First-principles data

HSE06 with spin-orbit coupling run on tetragonal silicon disulfide in P42/mnm, donors: 5, acceptors: 5, bias: 0.3, permittivity: 11.7 finished: theoretical smallest vertical gap relative to the band gap E_g = 0.00 eV, electron density-of-states effective mass on the n side = 0.21 m_0
r2SCAN with spin-orbit coupling run on Mg2PtO4 in Imma, plane: (1 0 0), donors: 5, acceptors: 5, bias: 0.3 finished: theoretical smallest vertical gap relative to the band gap E_g = 0.03 eV, electron density-of-states effective mass on the n side = 2.16 m_0
HSE06 with spin-orbit coupling run on layered hexagonal MgMoN2, plane: (1 1 0), donors: 5, acceptors: 5, bias: 0.3 finished: theoretical smallest vertical gap relative to the band gap E_g = 1.09 eV, electron density-of-states effective mass on the n side = 2.65 m_0
HSE06 with spin-orbit coupling run on orthorhombic calcium trisulfide in Aea2, plane: (0 0 1), donors: 10, acceptors: 10, bias: 0.3, permittivity: 9.74 finished: theoretical smallest vertical gap relative to the band gap E_g = 0.00 eV, electron density-of-states effective mass on the n side = 1.00 m_0
HSE06 with spin-orbit coupling run on cubic PtIn6Ge2O9 in Fm-3m, donors: 40, acceptors: 10, bias: 0.3, permittivity: 13.4 finished: theoretical smallest vertical gap relative to the band gap E_g = 0.08 eV, electron density-of-states effective mass on the n side = 0.83 m_0
HSE06 with spin-orbit coupling run on monoclinic CuCdGaS3 in Cc, donors: 5, acceptors: 5, bias: 0.3 finished: theoretical smallest vertical gap relative to the band gap E_g = 0.00 eV, electron density-of-states effective mass on the n side = 0.20 m_0
HSE06 with spin-orbit coupling run on LiSi2P3 in Cmc21, donors: 10, acceptors: 10, bias: 0.3 finished: theoretical smallest vertical gap relative to the band gap E_g = 0.22 eV, electron density-of-states effective mass on the n side = 1.19 m_0
r2SCAN with spin-orbit coupling run on Mg2SnSiN4 in Pmn21, donors: 10, acceptors: 10, bias: 0.3 finished: theoretical smallest vertical gap relative to the band gap E_g = 0.00 eV, electron density-of-states effective mass on the n side = 0.30 m_0